We ran DFT (r2SCAN) on SrCu2SiS4 (space group I-42m) and found that its Pugh's ductility index (B/G) is 2.81, its longitudinal elastic wave velocity (vl) is 4.96 km s⁻¹, its transverse sound velocity is 2.44 km s⁻¹, its mean sound speed is 2.74 km s⁻¹, its θD is 301 K and its minimum phonon thermal conductivity is 0.75 W/m·K.